Computed values

PET-OMat-S (machine-learned potential) gives Ag₂BeSiSe₄ (I4̄) an elastic modulus C44 of 22.42 GPa, a ν_VRH of 0.341, a polycrystalline longitudinal elastic wave velocity v_l of 4.000 km/s, a S-wave velocity of the polycrystalline material of 1.966 km/s and a Debye temperature from elastic constants of 231.5 K. PET-OMat-S (machine-learned potential) gives intermetallic MgTiNi (P4/nmm) an elastic modulus C44 of 50.61 GPa, a ν_VRH of 0.257, a polycrystalline longitudinal elastic wave velocity v_l of 5.274 km/s, a S-wave velocity of the polycrystalline material of 3.016 km/s and a Debye temperature from elastic constants of 397.1 K.